Simulation summary

Formula & System & Functional & Remark & ¹⁷O C_Q [MHz] \\
\hline
amorphous In-Ga-Zn oxide (In:Ga:Zn = 2:1:3) & O atom (bonded to 2 Ga and 1 Zn at 1.83 to 1.89 Å), defect-free, quenched sample 6 & r2SCAN with semicore states & such values missed their lab check; a learned potential made the glass & 5.16 \\